Simulation summary

crystal & symmetry & case & method & remark & initial-state shift in Hf 4f core-electron binding energy (ΔCEBE) from its perfect-crystal value, for a single atom 2.2 Å from the defect center [eV] & initial-state shift in Hf 4f core-electron binding energy (ΔCEBE) from its perfect-crystal value, for a single atom 2.6 Å from the defect center [eV] & initial-state shift in Hf 4f core-electron binding energy (ΔCEBE) from its perfect-crystal value, for a single atom 2.7 Å from the defect center [eV] & initial-state shift in Hf 4f core-electron binding energy (ΔCEBE) from its perfect-crystal value, for a single atom 3.1 Å from the defect center [eV] & initial-state shift in Hf 4f core-electron binding energy (ΔCEBE) from its perfect-crystal value, for a single atom 3.8 Å from the defect center [eV] \\
\hline
monoclinic HfO2 & P21/c & S on O's site, charge +4, on the O site with 3 Hf at 2.04 to 2.14 Å & DFT-r2SCAN & such values missed their lab check, which had only other elements; metastable, as the same atoms form a lower defect; the frozen core may make Hf's shifts 10 to 20% too large & 0.84 & 1.01 & 0.93 & 0.95 & 1.14 \\